DFT (r2SCAN) run on orthorhombic MoAsP in No. 29 finished: lattice constant a = 11.46 Å, lattice constant b = 6.482 Å, lattice constant c = 5.143 Å, density = 7.017 g/cm³, mean distance to the nearest neighbour = 2.346 Å, shortest distance from P to its first shell of neighbours = 2.192 Å
SevenNet-l3i5 (machine-learned potential) run on half-Heusler TiNiGe, +1.6% [111] uniaxial strain finished: volume = 15 Å³/atom
hybrid DFT (HSE06) run on tetragonal YTaN2O in No. 99 finished: electron effective mass = 0.30 m_e
DFT (r2SCAN) run on hexagonal InGaSe3 in No. 194, lattice parameters set to InGaS3 values finished: density of states within about 0.2 eV of the Fermi level = 0.038 states/eV per atom
DFT-PBEsol run on tetragonal Y6Ru4ZnCd in No. 123, -0.75% [001] uniaxial strain finished: volume = 20 Å³/atom
rev-vdW-DF2 run on h-BN in P63/mmc, -3.6% uniaxial strain along [1-100], other dimensions held (remark: doubtful) finished: hole mass (harmonic mean over directions) = 1.077 m_e
DFT-PBEsol run on rhombohedral Pb4CdS2Se3 in No. 166 finished: hole mass (harmonic mean over directions) = 0.163 m_e, shear modulus (Hill average) = 25.68 GPa, Young's modulus (Hill average) = 67.37 GPa, elastic constant C11 = 91.09 GPa, elastic constant C12 = 42.29 GPa
HSE06+D3(BJ) run on orthorhombic TaO2 in No. 42 finished: density of states within about 0.2 eV of the Fermi level = 0.364 states/eV per atom, mean Fermi velocity = 3.327 10⁵ m/s